AgAl (space group P2/m), (100) surface plane, 8.6 Å film by PBE+D3 -> average DOS within approximately ±0.2 eV of the Fermi level 0.404 states/eV per atom
ordered MgS0.6Se0.4 (space group Cm), (010) surface plane, 6.1 Å film by GGA-PBE -> valence band maximum below the vacuum level 5.93 eV
S6Ti2Zr (space group P-3m1), zirconium-site bismuth (Bi_{Zr}), 1 in 4 by rVV10 (remark: doubtful) -> net spin magnetic moment per cell 0.472 μB, maximum site-projected spin moment 0.039 μB
ordered HfSnS1.5Se2.5 (space group Cm), two-dimensional (2D) nanosheet, 2 layers by r2SCAN+D3(BJ) -> ⟨d_NN⟩ 2.608 angstrom, separation of the outermost nuclei along the surface normal 9.529 angstrom, average layer-to-layer distance 6.177 angstrom
PtSeTe (space group P3m1), tellurium-site chlorine (Cl_{Te}), 1 in 9 by PBE+D3(BJ) -> unit-cell parameter a 3.906 angstrom, unit-cell parameter c 4.908 angstrom, mean dopant-site bond length (CN = 3) 2.600 angstrom, relative change in volume per atom -0.652 %
alpha-cristobalite SiO2 (space group P41212) by GGA-PBE -> E_form -2.81 eV per atom [expt.: formation enthalpy -909.5 kJ/mol (α-cristobalite, 298 K)]
SnWO5 (space group Pm) by r2SCAN meta-GGA (remark: doubtful) -> electron effective mass m* 1.72 m_e
C2HfSi (space group R3m), (11-20) surface plane, 9.9 Å film by HSE06@PBE -> calculated electronic band gap 1.50 eV
GaInTe5 (space group I-4), (100) surface plane, 7.9 Å film by GGA-PBEsol -> surface energy σ 0.23 J/m2
Al4In2Ga2Te3Se5 (space group Pm) by r2SCAN+D3(BJ) -> mean separation ⟨d⟩ between aluminum and its 4 closest neighbors 2.528 angstrom
MoN2Zr (space group P-6m2) by GGA-PBEsol -> average DOS within approximately ±0.4 eV of the Fermi level 0.514 states/eV per atom
Ge4NbSi2Ta2, film, in (001) orientation,, about 13 Å thick (on the ordered crystal's own axes), with C for the outermost Ge by GGA-PBEsol -> work function 3.52 eV